Computed values

At the revPBE level, CaPd2As2 (space group I4/mmm, no. 139) (remark: doubtful: it includes the strain energy of another functional's geometry) shows a heat of formation of -0.71 eV atom⁻¹.
According to PET-MAD-S 1.6 (machine-learned potential), BaPtSb (space group P-6m2, no. 187) has a heat of formation of -1.10 eV atom⁻¹.
According to PBE+D4, Sb6Te5Se (space group P3m1, no. 156) has a heat of formation of -0.13 eV atom⁻¹.
At the PET-OMAD-S+D3(BJ) (machine-learned potential) level, cadmium(II) telluride (CdTe) shows a heat of formation of -0.27 eV atom⁻¹. When it is measured, the formation enthalpy is -24 kcal/mol (300 K).
According to PET-MAD-S 1.6 (machine-learned potential), AuCuSn2 (space group P-3m1) has a heat of formation of -0.07 eV atom⁻¹.
At the r2SCAN level, Fe2CoNi2 (space group Cm) (remark: doubtful: it includes the strain energy of another functional's geometry) shows a heat of formation of -0.03 eV atom⁻¹.
At the PBE level, Zr2TiN3 (space group I4/mmm) shows a heat of formation of -1.70 eV atom⁻¹.
At the PBE+D3 level, CdGeI4 (space group Pm) (remark: doubtful: it includes the strain energy of another functional's geometry) shows a heat of formation of -0.72 eV atom⁻¹.
At the PET-MAD-S 1.6 (machine-learned potential) level, PdSbSe (space group P2_13, no. 198) shows a heat of formation of -0.44 eV atom⁻¹.
According to MACE-MPA-0 (machine-learned potential), CaMnSi (space group P4/nmm, no. 129) (remark: doubtful: it relaxed to a cell whose proportions differ from the given one's by over 8%) has a heat of formation of -0.39 eV atom⁻¹.
According to PBE, MgZn2O3 (space group Cm, no. 8) has a heat of formation of -1.82 eV atom⁻¹.
At the SevenNet-l3i5 (machine-learned potential) level, NaBaBi (space group P-62m, no. 189) shows a heat of formation of -0.78 eV atom⁻¹.
At the LDA level, a sheet of NbWS4 (space group Cm, no. 8) (1 monolayer) shows a heat of formation of -1.15 eV atom⁻¹.
According to LDA, W5S6Se4 (space group Cm, no. 8) (remark: doubtful: it includes the strain energy of another functional's geometry) has a heat of formation of -0.85 eV atom⁻¹.
According to PBEsol, ZrTa (space group Cmmm) has a heat of formation of 0.15 eV atom⁻¹.
According to PET-OMat-S (machine-learned potential), Co4CuAg3 (space group P-6m2) has a heat of formation of 0.39 eV atom⁻¹.
According to PBEsol, FeCoNi (space group C2/m, no. 12) has a heat of formation of 0.00 eV atom⁻¹.
According to MACE-MPA-0 (machine-learned potential), BaSrTiRuO6 (space group P4mm, no. 99) has a heat of formation of -2.58 eV atom⁻¹.
At the LDA level, ZnCdIn4O8 (space group F-43m, no. 216) (remark: doubtful: it includes the strain energy of another functional's geometry) shows a heat of formation of -1.77 eV atom⁻¹.
According to PET-MAD-S 1.6 (machine-learned potential), ScInAlN3 (space group P3m1, no. 156) has a heat of formation of -1.12 eV atom⁻¹.
At the PBE level, Ge3As4 (space group P-43m, no. 215) shows a heat of formation of 0.00 eV atom⁻¹.
At the PET-OMAD-S (machine-learned potential) level, niobium subcarbide (Nb2C) (space group Pnma, no. 62) shows a heat of formation of -0.56 eV atom⁻¹. Measurements on Nb2C (phase not stated) find a formation enthalpy of -190 kJ/mol (298 K).
At the PBE+D3(BJ) level, Bi2Sb2Se3TeS2 (space group Cm, no. 8) shows a heat of formation of -0.34 eV atom⁻¹.
At the PET-OMat-S (machine-learned potential) level, Ca2Pb3SnSb2 (space group P-4m2) shows a heat of formation of -0.36 eV atom⁻¹.
According to LDA, CdO (space group Fm-3m) (remark: doubtful: it includes the strain energy of another functional's geometry) has a heat of formation of -1.28 eV atom⁻¹. When it is measured, the formation enthalpy is -62.35 kcal/mol (298 K).
According to PBE+rVV10L, a sheet of 3R-tantalum(IV) sulfide (1 monolayer) has a heat of formation of -1.06 eV atom⁻¹.
At the PBE level, MgAl2TiN4 (space group P-6m2) shows a heat of formation of -1.07 eV atom⁻¹.
According to PBEsol, Cu3TaSe4 (space group P-43m) has a heat of formation of -0.48 eV atom⁻¹.
According to PET-OMat-S (machine-learned potential), AgPdAl2 (space group Fm-3m, no. 225) has a heat of formation of -0.44 eV atom⁻¹.
According to PBEsol, Ti4Ge2Ni5Si (space group C2, no. 5) has a heat of formation of -0.45 eV atom⁻¹.
At the r2SCAN+D3(BJ)-ATM level, TaNbWSe5S (space group Cm) (remark: doubtful: it includes the strain energy of another functional's geometry) shows a heat of formation of -0.91 eV atom⁻¹.
According to LDA, zircon-type scandium orthoarsenate (space group I4_1/amd, no. 141) (remark: doubtful: it includes the strain energy of another functional's geometry) has a heat of formation of -2.53 eV atom⁻¹.